First-principles data

When TiS2 [P2_1/c, #14] is calculated with r²SCAN, the mean distance from Ti to its 7 nearest neighbours is 2.494 Å.